Calculated properties

With r2SCAN, we obtain for Li2AcInS4 (I-42m) a nearest neighbours (In–S) of 2.46 Å, a nearest neighbours (Li–S) of 2.48 Å and a nearest neighbours (Ac–S) of 3.09 Å.

Calculations on Ca5Ge3F (I4/mcm) with r2SCAN yield a field gradient Vzz (F) of 0.85 ×10²¹ V/m² and a field gradient's asymmetry (F) of 0.00.

Calculations on La5AuSn3 (P63/mcm) with r2SCAN yield an energy of formation of -0.9 eV per atom.

Calculations on Sr2Ag5Zn12 (R-3m) with r2SCAN yield a volume of 18 Å³ per atom.

Calculations on FeOCl (Pmmn) with HSE06 yield a sizes of the largest moments within atomic spheres (Fe) of 3.94 μB, a sizes of the largest moments within atomic spheres (Cl) of 0.18 μB and a sizes of the largest moments within atomic spheres (O) of 0.18 μB.

With r2SCAN, we obtain for Zr4Rh3Cu (Pmmm) a mean Bader basin volume (Zr) of 14.0 Å³, a mean Bader basin volume (Rh) of 22.2 Å³ and a mean Bader basin volume (Cu) of 17.9 Å³.

Calculations on YCu2As2O4Te2 (C2/m) with r2SCAN yield a permittivity at 633 nm (ε1) of 13 and a permittivity at 633 nm (ε2) of 4.2.

With r2SCAN, we obtain for cubic Y2O3 (Ia-3) a bulk modulus of 149 GPa. In the lab, Y2O3 (Ia-3) shows a bulk modulus of 145 GPa.

Calculations on Ti3IrN (Pm-3m) with r2SCAN yield a states at the Fermi level per eV per atom of its element (Ti 3d) of 0.64, a states at the Fermi level per eV per atom of its element (Ir 5d) of 0.58 and a states at the Fermi level per eV per atom of its element (N 2p) of 0.027.

Calculations on TaPt8Zn2 (C2/m) with r2SCAN yield a permittivity at 633 nm (ε1) of 0.51 and a permittivity at 633 nm (ε2) of 29.

With r2SCAN, we obtain for LaPd4CuZn2 (R-3m) an interband ε2 (3 eV) of 11 and an interband ε2 (5 eV) of 5.1.

Calculations on Y2Co3IrP4 (P-4m2) with r2SCAN yield a net moment of 0.0 μB per atom.